When a Rh_Ga^{×} center (next to 3 Pd, 2 Rh and 6 Ti) in Ti2RhPdGa2 (space group P-6m2) (simulation box of 36 atoms) is calculated with r2SCAN, the average nearest-neighbor outward relaxation at the defect site is -0.017 Å and the maximum host-atom displacement is 0.139 Å.

When a (11-20)-oriented surface of BaLa2Pt (space group R-3m) (film thickness 8.4 Å) is calculated with PBEsol, the work function is 2.77 eV.

When a (110)-oriented surface of V2NiCu (space group P4/mmm) (film thickness 5.3 Å) is calculated with HSE06, the work function is 4.08 eV.

We ran HSE06 on a (010)-oriented surface of Pt2NiCuAl6 (space group Cm) (film thickness 8.3 Å) and found that its work function is 4.73 eV.